Computed values

r2SCAN ΔSCF on r2SCAN+rVV10 geometries run on clean Co(0001) surface, C atom (in C6H6N; bonded to H and 2 C, and to Co of the surface; one of 2 alike) of the adsorbed product of the step aniline → NHPh* + H* (aniline dissociates at a bond to H), surface coverage 1.19 nm⁻² (remark: not checked against measurements; the product may have lower forms) finished: core-level C 1s binding-energy shift (relative to C bonded to H and 2 C in gaseous aniline, C-C 1.39 to 1.40 Å, after adding the adsorbate-free surface's work function) = -0.54 eV, initial-state part of the C 1s shift (relative to C bonded to H and 2 C in gaseous aniline, C-C 1.39 to 1.40 Å, after adding the adsorbate-free surface's work function) = 2.29 eV, final-state (screening) part of the C 1s shift (relative to C bonded to H and 2 C in gaseous aniline, C-C 1.39 to 1.40 Å, after adding the adsorbate-free surface's work function) = -2.83 eV
RPBE ΔSCF on r2SCAN+rVV10 geometries run on Ru(0001) surface with a 1/4 ML p(2×2) oxygen adlayer in hcp hollow sites, C atom (bonded to 2 H, N and C; C-N 1.46 Å, C-C 1.53 Å; one of 5 alike) of intact adsorbed Hf(NEt2)4, surface coverage 0.57 nm⁻² (remark: not checked against measurements; a charge-transfer final state, so the main line may lie higher) finished: core-level C 1s binding-energy shift (relative to C bonded to 2 H, N and C in gaseous Hf(NEt2)4, a mean over 8 such atoms, after adding the adsorbate-free surface's work function) = -0.07 eV
HSE06 ΔSCF on r2SCAN+rVV10 geometries run on low-cristobalite SiO2 (101) facet carrying trimethylsilyloxy groups at 2.4/nm² and OH at 2.4/nm², C atom (in a molecule with no bond to the surface; bonded to 3 H and C) of intact adsorbed butanal, surface coverage 0.61 nm⁻² (remark: not checked against measurements; one of several forms of this termination; at best metastable, as a reacted form is lower) finished: core-level C 1s binding-energy shift (relative to C bonded to 3 H and C in gaseous butanal) = -0.65 eV
PBEsol ΔSCF on r2SCAN+rVV10 geometries run on OH-terminated anatase TiO2(001) (4.7 terminal OH nm⁻²), C atom (bonded to 2 H and 2 C; one of 2 alike) of intact adsorbed BuNH2, surface coverage 0.78 nm⁻² (remark: not checked against measurements; the real surface's full reconstruction is left out; at best metastable, as a reacted form is lower) finished: core-level C 1s binding-energy shift (relative to C bonded to 2 H and 2 C in gaseous BuNH2, a mean over 2 such atoms) = -0.10 eV
HSE06 ΔSCF run on SiO2 on 4H-SiC(0001) and (000-1) (model 4), C atom (bonded to 1 C at 1.65 Å and 3 Si at 1.88 to 1.95 Å; 1.2 Å from the defect's centre; 1.3 Å into the 4H-SiC from the interface at the Si face (0001) of 4H-SiC) at a regular C-C bond with added 2 H (charge +2; 0.1 Å into the 4H-SiC from the interface at the Si face (0001) of 4H-SiC) in a stack (remark: atoms' shifts narrowly missed their lab check; one small model of the interface; a bond of the stack has broken; the named bond stays whole, and another breaks) finished: defect-induced shift in the C 1s binding energy of the same atom = 1.11 eV
PBEsol ΔSCF on r2SCAN+rVV10 geometries run on Si0.5Ge0.5(100)-(2×1) slab whose dimer atoms each carry one Cl, C atom (in C4H10Ga; bonded to 3 H and C; one of 2 alike) of reacted GaEt3 (split into C4H10ClGa (with Cl from the slab, on Cl) and C2H5 (on Ge)), surface coverage 0.82 nm⁻² (remark: not checked against measurements; one random arrangement of the alloy; other products may be lower) finished: C 1s BE shift from TEGa vapor (reference atom: C bonded to 3 H and C) = -0.31 eV
HSE06 ΔSCF on r2SCAN+rVV10 geometries run on α-Al2O3 (0001) (hydroxylated, bridging OH: 15.3 nm⁻²), C atom (in a molecule with no bond to the surface; bonded to 3 H and Si; one of 3 alike) of intact adsorbed SiMe3(OEt), surface coverage 0.73 nm⁻² (remark: not checked against measurements) finished: core-level C 1s binding-energy shift (relative to C bonded to 3 H and Si in gaseous SiMe3(OEt)) = -0.78 eV
RPBE ΔSCF on r2SCAN+rVV10 geometries run on CoSi2(111) (bare, Si-Co-Si termination), C atom (bonded to 2 H and 2 C; one of 2 alike) of intact adsorbed BuSH, surface coverage 0.91 nm⁻² (remark: not checked against measurements; the hole is probably overscreened in this small cell) finished: core-level C 1s binding-energy shift (relative to C bonded to 2 H and 2 C in gaseous BuSH, the lower in binding energy of 2 such, after adding the adsorbate-free surface's work function) = -0.73 eV
RPBE ΔSCF on r2SCAN+rVV10 geometries run on clean Cu(100) surface, C atom (bonded to 3 H and C; one of 2 alike) of intact adsorbed Ru(EtCp)2, surface coverage 0.99 nm⁻² (remark: not checked against measurements; partly dissociated, with a bond stretched by over 18%) finished: core-level C 1s binding-energy shift (relative to C bonded to 3 H and C in gaseous Ru(EtCp)2, after adding the adsorbate-free surface's work function) = -0.65 eV
PBEsol ΔSCF on r2SCAN+rVV10 geometries run on bare TiN(100), C atom (in C2H6ClSi; bonded to 3 H and Si; one of 2 alike) of reacted SiMe2Cl2 (split into C2H6ClSi (on Ti) and Cl (on Ti)), coverage 0.86 per nm² (remark: not checked against measurements; other products may be lower; the hole is probably overscreened in this small cell) finished: core-level C 1s binding-energy shift (relative to C bonded to 3 H and Si in gaseous SiMe2Cl2, after adding the adsorbate-free surface's work function) = -3.39 eV
r2SCAN ΔSCF on r2SCAN+rVV10 geometries run on pristine GaAs (110) facet, C atom (in C2H5; bonded to 3 H and C) of reacted GaEt3 (split into C4H10Ga (on As) and C2H5 (on Ga)), surface coverage 0.74 nm⁻² (remark: not checked against measurements; other products may be lower) finished: C 1s BE shift from TEGa vapor (reference atom: C bonded to 3 H and C) = -1.03 eV, initial-state part of the C 1s shift (relative to C bonded to 3 H and C in gaseous GaEt3) = 0.50 eV, final-state (screening) component of the C 1s core-level shift relative to C bonded to 3 H and one C neighbour in gaseous triethylgallium = -1.53 eV
PBEsol ΔSCF on r2SCAN+rVV10 geometries run on clean diamond(100) in the symmetric-dimer (2×1) structure, C atom (in C5H7O2; bonded to 3 H and C; one of 2 alike) of reacted acetylacetone (enol) (split into C5H7O2 (on C) and H (on C)), surface coverage 0.99 nm⁻² (remark: not checked against measurements; other products may be lower) finished: ΔBE(C 1s) relative to the C bonded to 3 H and C in gaseous acacH, average of 2 such atoms = -0.95 eV
r2SCAN ΔSCF on r2SCAN+rVV10 geometries run on bromine-passivated Si(100)-2×1 surface with a single Br on every dimer atom, C atom (in C2H6Ga; bonded to 3 H and Ga; one of 2 alike) of reacted GaMe3 (split into C2H6BrGa (with Br from the slab, with no bond to the surface) and CH3 (on Si)), surface coverage 0.85 nm⁻² (remark: not checked against measurements; other products may be lower) finished: shift in carbon 1s binding energy from that of carbon bonded to 3 H and Ga in trimethylgallium vapour = -0.52 eV, initial-state part of the C 1s binding-energy shift relative to C bonded to 3 H and Ga in gas-phase GaMe3 = 0.75 eV, C 1s core-level shift, final-state (screening) term, referenced to C bound to 3 H and Ga in gaseous Ga(CH3)3 = -1.27 eV
RPBE ΔSCF on r2SCAN+rVV10 geometries run on pristine (010) facet of Pnma NiSi (smallest lattice constant b), C atom (bonded to 3 H and C; one of 6 alike) of intact adsorbed W(NtBu)2(NMe2)2, surface coverage 0.44 nm⁻² (remark: not checked against measurements; the thin slab distorts; the surface is metastable, as it has a lower form; partly dissociated, with a bond stretched by over 18%; a charge-transfer final state, so the main line may lie higher) finished: core-level C 1s binding-energy shift (relative to C bonded to 3 H and C in gaseous W(NtBu)2(NMe2)2, after adding the adsorbate-free surface's work function) = -0.10 eV
r2SCAN ΔSCF on r2SCAN+rVV10 geometries run on bare Rh(111), C atom (in C5H4; bonded to 2 C, and to 3 Rh of the surface) of the adsorbed product of the step C5H5* → C5H4* + H* (earlier: Cp is adsorbed alone), coverage 1.01 per nm² (remark: not checked against measurements; the product may have lower forms) finished: core-level C 1s binding-energy shift (relative to C bonded to H and 2 C in gaseous CpH, C-C 1.35 to 1.46 Å, after adding the adsorbate-free surface's work function) = -1.40 eV, initial-state part of the C 1s shift (relative to C bonded to H and 2 C in gaseous CpH, C-C 1.35 to 1.46 Å, after adding the adsorbate-free surface's work function) = 2.44 eV, final-state (screening) part of the C 1s shift (relative to C bonded to H and 2 C in gaseous CpH, C-C 1.35 to 1.46 Å, after adding the adsorbate-free surface's work function) = -3.84 eV
r2SCAN ΔSCF on r2SCAN+rVV10 geometries run on bare Pt(111), C atom (in C2H5; bonded to 2 H and C, and to Pt of the surface; one of 2 alike) of reacted GaEt3 (split into C2H5Ga (on Pt) and 2 × C2H5 (on Pt)), coverage 0.94 per nm² (remark: not checked against measurements; other products may be lower) finished: core-level C 1s binding-energy shift (relative to C bonded to 2 H, C and Ga in gaseous GaEt3, after adding the adsorbate-free surface's work function) = -0.43 eV, initial-state part of the C 1s shift (relative to C bonded to 2 H, C and Ga in gaseous GaEt3, after adding the adsorbate-free surface's work function) = 2.23 eV, final-state (screening) part of the C 1s shift (relative to C bonded to 2 H, C and Ga in gaseous GaEt3, after adding the adsorbate-free surface's work function) = -2.66 eV
r2SCAN ΔSCF on r2SCAN+rVV10 geometries run on amorphous HfO2 with 6.7 OH per nm², C atom (bonded to 3 H and Al) of intact adsorbed AlMeCl2, coverage 0.84 per nm² (remark: not checked against measurements; one small patch, and a learned potential made the glass; partly dissociated, with a bond stretched by over 18%) finished: core-level C 1s binding-energy shift (relative to C bonded to 3 H and Al in gaseous AlMeCl2) = -2.86 eV, initial-state part of the C 1s shift (relative to C bonded to 3 H and Al in gaseous AlMeCl2) = -1.94 eV, final-state (screening) part of the C 1s shift (relative to C bonded to 3 H and Al in gaseous AlMeCl2) = -0.92 eV
r2SCAN ΔSCF on r2SCAN+rVV10 geometries run on (0001)-oriented β-Si3N4 with surface concentrations of 6.0 × 10¹⁴ NH2/cm² and 6.0 × 10¹⁴ NH/cm², C atom (in C4H13N2Si; bonded to 3 H and C; one of 2 alike) of the adsorbed product of the step N-SiH2(NEt2)* + NH2 → N-SiH(NH2)(NEt2)* + H (earlier: SiH2(NEt2)2 binds at N-H and loses NEt2 as HNEt2), surface coverage 0.67 nm⁻² (remark: not checked against measurements; the product may have lower forms) finished: C 1s CLS referenced to C bonded to 3 H and C in the free SiH2(NEt2)2 molecule = -0.96 eV, initial-state part of the C 1s shift (relative to C bonded to 3 H and C in gaseous SiH2(NEt2)2) = -0.28 eV, final-state (screening) part of the C 1s shift (relative to C bonded to 3 H and C in gaseous SiH2(NEt2)2) = -0.68 eV
RPBE ΔSCF on r2SCAN+rVV10 geometries run on clean Mo(110) surface, C atom (bonded to 3 H and C; C-C 1.51 Å; one of 3 alike) of intact adsorbed Hf(OEt)4, surface coverage 0.65 nm⁻² (remark: not checked against measurements; a charge-transfer final state, so the main line may lie higher) finished: core-level C 1s binding-energy shift (relative to C bonded to 3 H and C in gaseous Hf(OEt)4, after adding the adsorbate-free surface's work function) = -0.44 eV
r2SCAN ΔSCF on r2SCAN+rVV10 geometries run on hydroxylated bixbyite In2O3(111) surface with 3.4 bridging OH groups per nm², C atom (in C5HF6O2; bonded to 3 F and C; C-F 1.33 to 1.37 Å, C-C 1.54 Å) of reacted hexafluoroacetylacetone (enol) (split into C5HF6O2 (on In) and H (on O)), surface coverage 0.56 nm⁻² (remark: not checked against measurements; other products may be lower; less sure, as electrons probably drifted into a level that the hole pulls down) finished: ΔBE(C 1s) vs. Hhfac(g) (C bonded to 3 F and C, heavy neighbors at 1.32, 1.34, 1.35, 1.54 Å) = -1.73 eV, final-state (screening) part of the C 1s shift (relative to C bonded to 3 F and C in gaseous Hhfac, 1.32, 1.34, 1.35 and 1.54 Å from its heavy neighbours) = -1.27 eV
PBEsol ΔSCF on r2SCAN+rVV10 geometries run on bare InP(110), C atom (bonded to 3 H and N; one of 8 alike) of intact adsorbed Hf(NMe2)4, coverage 0.68 per nm² (remark: not checked against measurements) finished: core-level C 1s binding-energy shift relative to C bonded to 3 H and N in gaseous Hf(NMe2)4, a mean over 8 such atoms = -0.56 eV
PBEsol ΔSCF on r2SCAN+rVV10 geometries run on hydroxylated wurtzite ZnO(0001), with 5.6 bridging OH per nm², C atom (in C4H13N2Si; bonded to 3 H and N; one of 4 alike) of the adsorbed product of the step O-H* + SiH(NMe2)3 → O-SiH(NMe2)2* + HNMe2, coverage 0.92 per nm² (remark: not checked against measurements; the slab has an unscreened polarization field; the product may have lower forms) finished: C 1s CLS (ref.: C bonded to 3 H and N in SiH(NMe2)3 gas) = -1.75 eV
PBEsol ΔSCF on r2SCAN+rVV10 geometries run on clean Ta(110) surface, C atom (bonded to 2 H, O and C) of intact adsorbed EtOH, surface coverage 0.81 nm⁻² (remark: not checked against measurements; at best metastable, as a reacted form is lower) finished: core-level C 1s binding-energy shift (relative to C bonded to 2 H, O and C in gaseous EtOH, after adding the adsorbate-free surface's work function) = -0.99 eV
r2SCAN ΔSCF on r2SCAN+rVV10 geometries run on hydroxyl-covered hexagonal La2O3(0001) bearing 10.0 OH groups per square nanometer, C atom (in C7H12HfNO; bonded to 3 H and N; one of 2 alike) of the adsorbed product of the step O-Hf(C5H5)(NMe2)2* + H2O → O-Hf(C5H5)(NMe2)(OH)* + HNMe2 (earlier: HfCp(NMe2)3 binds at O-H and loses NMe2 as HNMe2), surface coverage 0.83 nm⁻² (remark: not checked against measurements; one of several forms of this termination; the surface is metastable, as it has a lower form; the product may have lower forms; a little less sure, as it converged slowly) finished: carbon 1s binding energy relative to that of C bonded to 3 H and one N in cyclopentadienyl tris(dimethylamino)hafnium vapour = -1.50 eV, final-state contribution to the C 1s core-level shift relative to C bonded to 3 H and N in gas-phase HfCp(NMe2)3 = -0.97 eV
HSE06 ΔSCF on r2SCAN+rVV10 geometries run on clean (100) surface of germanium with p(2×2) ordering of buckled dimers, C atom (bonded to 3 H and N; one of 2 alike) of intact adsorbed HNMe2, surface coverage 0.78 nm⁻² (remark: not checked against measurements) finished: C 1s BE shift from C bonded to 3 H and N in gas-phase Me2NH = -0.30 eV
HSE06 ΔSCF on r2SCAN+rVV10 geometries run on non-crystalline Ta2O5 carrying 4.7 OH per nm² of surface, C atom (in C6H18N3Zr; bonded to 3 H and N; one of 6 alike) of the adsorbed product of the step O-H* + Zr(NMe2)4 → O-Zr(NMe2)3* + HNMe2, surface coverage 0.79 nm⁻² (remark: not checked against measurements; one small patch, and a learned potential made the glass; the surface is metastable, as it has a lower form; the product may have lower forms) finished: C 1s CLS relative to gas-phase Zr(NMe2)4 reference (C bonded to 3 H and N, mean over 8 atoms) = -0.71 eV
HSE06 ΔSCF on r2SCAN+rVV10 geometries run on bare monoclinic ZrO2(-111), C atom (in C5H7O2; bonded to 3 H and C; one of 2 alike) of reacted acetylacetone (enol) (split into C5H7O2 (on Zr) and H (on O)), coverage 0.75 per nm² (remark: not checked against measurements; other products may be lower) finished: ΔBE(C 1s) relative to the C bonded to 3 H and C in gaseous acacH, average of 2 such atoms = -0.91 eV
PBEsol ΔSCF on r2SCAN geometries run on monoclinic-phase HfO2(001) capacitor with TaC(001) electrodes, C atom (bonded to 6 Ta at 2.18 to 2.24 Å; 3.1 Å from the defect's centre; 2.2 Å into the electrode from the electrode's outer plane) at a C vacancy (4.4 Å into the electrode from the electrode's outer plane) in a stack (remark: atoms' shifts narrowly missed their lab check; one small model of the interface; the stack has a lower, rebuilt form) finished: defect-induced shift in the C 1s binding energy of the same atom = 0.12 eV, C 1s chemical shift due to initial-state effects, relative to the same atom in the defect-free system = 0.06 eV, C 1s chemical shift due to final-state effects, relative to the same atom in the defect-free system = 0.06 eV
r2SCAN ΔSCF on r2SCAN+rVV10 geometries run on 4H-SiC(0001) surface whose top silicon atoms each carry one chemisorbed OH, C atom (bonded to 3 H and C; one of 2 alike) of intact adsorbed AlMe2(OiPr), surface coverage 1.02 nm⁻² (remark: not checked against measurements; an idealized termination) finished: C 1s binding energy shift relative to C bonded to 3 H and C in gas-phase AlMe2(OiPr) = -0.84 eV, initial-state part of the C 1s shift (relative to C bonded to 3 H and C in gaseous AlMe2(OiPr)) = 0.20 eV, final-state (screening) contribution to the C 1s core-level binding-energy shift relative to C bonded to 3 H and C in gaseous AlMe2(OiPr) = -1.04 eV
HSE06 ΔSCF on r2SCAN+rVV10 geometries run on bare, unpassivated amorphous InGaZnO4, C atom (bonded to 3 H and Si; C-Si 1.86 Å; one of 5 alike) of intact adsorbed SiMe3(NHSiMe3), surface coverage 0.86 nm⁻² (remark: not checked against measurements; one small patch, and a learned potential made the glass; a bond of the surface opens) finished: core-level C 1s binding-energy shift (relative to C bonded to 3 H and Si in gaseous SiMe3(NHSiMe3)) = 0.41 eV
RPBE ΔSCF on r2SCAN+rVV10 geometries run on bare, unpassivated (001) surface of the C54 polymorph of TiSi2, C atom (in C3H9Si; bonded to 3 H and Si; one of 2 alike) of reacted SiMe3(OMe) (split into C3H9Si (on Si and Ti) and CH3O (on Ti)), surface coverage 0.64 nm⁻² (remark: not checked against measurements; the thin slab distorts; the surface is metastable, as it has a lower form; other products may be lower) finished: core-level C 1s binding-energy shift (relative to C bonded to 3 H and Si in gaseous SiMe3(OMe), after adding the adsorbate-free surface's work function) = -1.89 eV
r2SCAN ΔSCF on r2SCAN+rVV10 geometries run on bare MgO(100), C atom (bonded to 3 H and C; one of 2 alike) of intact adsorbed iPrOH, coverage 0.71 per nm² (remark: not checked against measurements) finished: carbon 1s binding-energy shift relative to gas-phase (CH3)2CHOH C bonded to 3 H and C, averaged over 2 such atoms = -0.83 eV, initial-state part of the C 1s shift (relative to C bonded to 3 H and C in gaseous iPrOH, a mean over 2 such atoms) = 0.09 eV, final-state (screening) part of the C 1s shift (relative to C bonded to 3 H and C in gaseous iPrOH, a mean over 2 such atoms) = -0.92 eV